BeCdPbS<sub>4</sub>Zn (No. 82) by DFT-r2SCAN (remark: doubtful: the cell and its end members may not have kept one structure) → alloy formation enthalpy from the I-42m parent compounds BePbZn<sub>2</sub>S<sub>4</sub> and BePbCd<sub>2</sub>S<sub>4</sub> -8.005 meV atom⁻¹